First-principles data

1. amorphous Al2O3 with 7.2 OH per nm², reaction Mo(CO)6 → Mo(CO)5* + CO at a full inhibitor layer of butanoic acid (bound by nPrCOOH + OH* → C4H7O2* + H2O; 4.5 per nm²), 1.11 nm² cell: optB88-vdW//r²SCAN+rVV10 (remark: not checked against measurements; a surface atom is drawn up, over an unknown barrier; from a constrained structure, not a true saddle; one patch of a glass that a learned potential made; the slab has a lower form) saddle-point energy relative to the isolated reactants 4.30 eV, surface reaction barrier starting from the adsorbed state 4.95 eV
2. CoSi2 (Fm-3m), diffusion of interstitial Au: DFT (r2SCAN) (remark: not checked against measurements; a lower, disordered structure isn't counted) Em (3D) 3.16 eV, dissolution energy of Au at the rate-limiting saddle point (reference: bulk gold) 4.64 eV